Calculated properties

Calculations on the reaction O-[C4H12NSi]* + Ru(dmpd)2 → O-Ru(dmpd)* + [C4H12NSi]dmpd (Ru(dmpd)2 = bis(2,4-dimethylpentadienyl)ruthenium) at a full inhibitor layer of bis(dimethylamino)dimethylsilane (bound by SiMe2(NMe2)2 + H* → SiC4H12N* + C2H7N; 2.1 per nm²), less one molecule per cell, on amorphous SiO2 with 4.1×10¹⁴ OH/cm² (1.45 nm² periodic slab model) with rev-vdW-DF2//r2SCAN+rVV10 (remark: not checked against measurements; from a constrained structure, not a true saddle; one patch of a glass that a learned potential made; the reference layer relaxed to a lower form; the slab has a lower form) yield a transition-state energy (relative to the separated reactants) of 3.99 eV and an activation barrier (from the adsorbed state) of 4.71 eV.